Simulation summary

According to DFT-PBEsol, Ca1 In2 S4 (space group Cccm) has a lowest ω_opt(Γ) (< 0 if imaginary) of 49.13 cm^-1, a mean electronic dielectric constant ε∞ of 6.620, a Tr(κL)/3 at 300 K of 1.717 W/(m K), an isotopically pure lattice thermal conductivity κ_pure at 300 K, averaged over x, y and z of 1.722 W/(m K) and a long-wavelength refractive index n∞ averaged over polarisation directions of 2.573.